Computed values

β-Si3N4(0001) surface bearing 6.0 OH and 6.0 NH per nm², with 5.3 HCl per nm² adsorbed, 1.50 nm² cell
functional: r2SCAN+rVV10
remark: a rebuilt layer, which a real surface needn't reach; the starting surface has a lower form
pre-modification mean Bader charge of surface Si that becomes bonded to 1 added Cl: 3.22 e
mean net atomic charge (Bader) after modification, surface Si with 1 added Cl neighbors: 3.18 e
mean d(Si–N) of intact back bonds, pre-modification, surface Si receiving 1 added Cl: 1.735 Å
mean Si–N back-bond length after modification, intact back bonds of surface Si bonded to 1 added Cl: 1.721 Å

(101)-oriented α-cristobalite SiO2 with surface concentrations of 2.4 × 10¹⁴ OSi(CH3)3/cm² and 2.4 × 10¹⁴ OH/cm², C atom (in COS; bonded to O and S, and to C of the surface) of reacted COS (turned into C2H3OS (with CH3 from the slab, on Si)), coverage 0.61 per nm²
functional: r2SCAN ΔSCF on r2SCAN+rVV10 geometries
remark: not checked against measurements; one of several forms of this termination; other products may be lower
initial-state C 1s core-level shift vs. C bonded to O and S in gas-phase COS: -1.00 eV

clean MgO(100), ligand transfer O* + CH3COCl → O-CO(CH3)* + Cl*, which hands Cl to a top Mg atom (originally bonded to 5 O), 1.41 nm² cell
functional: r2SCAN+rVV10
ZPE correction to the activation energy from the adsorbed state: -0.01 eV
zero-point vibrational energy correction to the TS energy, with separated reactants as the zero of energy: 0.02 eV
zero-point energy change upon adsorption prior to reaction: 0.02 eV
change in zero-point energy from the separated reactants to the product: 0.06 eV

clean (-111)-oriented monoclinic HfO2 surface, F atom (bonded to C; F-C 1.37 Å) of intact adsorbed hexafluorobutadiene, coverage 0.76 per nm²
functional: r2SCAN ΔSCF on r2SCAN+rVV10 geometries
remark: not checked against measurements; at best metastable, as a reacted form is lower
F 1s core-level shift relative to F bonded to C in gas-phase C4F6 (heavy-atom neighbor at 1.31 Å): -3.38 eV
initial-state part of the F 1s shift (relative to F bonded to C in gaseous C4F6, 1.31 Å from its heavy neighbour): -1.79 eV
final-state (screening) part of the F 1s shift (relative to F bonded to C in gaseous C4F6, 1.31 Å from its heavy neighbour): -1.59 eV

gallium zinc oxide (amorphous, 5 Ga per 1 Zn), O atom (bonded to 3 Ga; 3.17 Å from the defect) (the lower in coupling of 2 such) at an O vacancy (charge +2; the missing O was bonded to 3 Ga; nearest metals Ga at 1.9 Å, Ga at 2.8 Å, Ga at 2.9 Å, Ga at 3.1 Å and Ga at 3.6 Å)
functional: r2SCAN meta-GGA
remark: such values missed their lab check; a learned potential made the glass; includes a lasting rearrangement of the glass
¹⁷O quadrupolar coupling constant C_Q: 4.50 MHz
EFG asymmetry parameter η: 0.12

interstitial O in the Ru(10-10) subsurface, the most weakly bound atom of an adsorbed layer of 4.3 O atoms/nm² (3 per cell), with the others left on the surface, most stable site up to 2.15 Å deep
functional: rev-vdW-DF2
vertical position of O above the clean surface's outermost atoms: -0.63 Å
minimum O–Ru interatomic distance: 1.96 Å
shortest distance from this oxygen atom to another oxygen atom of the layer: 2.42 Å
net Bader charge of O: -0.89 e

pristine Nb(110), ordered monolayer of the thiol C4H10S (R-SH → RS* + ½ H2, R = butyl)
functional: BEEF-vdW on rev-vdW-DF2 geometries
remark: not checked against measurements; a small difference, which magnifies errors
energy change per molecule added on taking the packing density from 3.72 to 4.34 per nm² (negative if energy is released): -2.6 eV
energy change per molecule added on taking the packing density from 4.34 to 5.21 per nm² (negative if energy is released): -1.0 eV

interstitial-type H defect near the boundary of non-crystalline Al2O3 on non-crystalline Si3N4, 2.3 Å into the amorphous Si3N4 from interface 2, bonded to 1 N at charge +1, bonded to 1 Al + 1 Si at charge -1
functional: TASK
remark: one site in one model; its depth differs with its charge; the same calculation in HSE06 missed its lab check
ε(+1/-1) − E_VBM, a-Si3N4: 1.36 eV

2H-molybdenum ditelluride, vanadium on the Mo site
functional: r2SCAN+rVV10
QTAIM charge of the V atom with the defect in the 0 charge state: 1.10 e
QTAIM charge of the V atom with the defect in the -1 charge state: 1.09 e

V_O with 2 added H near the m-HfO2(001)/a-SiO2 interface, 0.2 Å into the monoclinic HfO2 from interface 1
functional: HSE06 hybrid DFT
remark: one site in one model; the passivant doesn't stay bonded at the defect
net spin polarization N↑ − N↓ in charge state +3: 1 μB
largest atomic Hirshfeld spin population, on Si, charge state +3: 0.57 μB

first transition state in the aqueous cleavage of the Ti-N bond of Ti(OOH)(OH)2-NHTi(OH)3 (a cluster model of titanium nitride in peroxide) by HF2⁻, 3 further explicit waters, etchant at 1 mol/L, a path on which the metal first binds the new group; at this point: Ti-F forms
functional: ωB97M-V/SMD//B3LYP-D4
Wiberg bond index of the Ti–N bond to the leaving group: 0.53
IAO atomic charge at the Ti centre: 1.47 e
IAO partial charge of the leaving nitrogen atom: -0.93 e
WBI of the forming Ti–F bond: 0.07

OH-terminated α-Al2O3(0001) with 15.3 bridging OH nm⁻², loss peak (mostly the O-H stretch of OH bonded to two Al; the lower in wavenumber of 2 such) in the infrared difference spectrum (after less before, reacting groups only, field normal to the surface, 20 cm-1 line width) of the step O-H* + RuCp2 → O-Ru(C5H5)* + CpH, 1.4 nm² cell
functional: r2SCAN+rVV10
remark: such values missed their lab check in r2SCAN+rVV10; the product may have lower forms
ω_harm: 3800 1/cm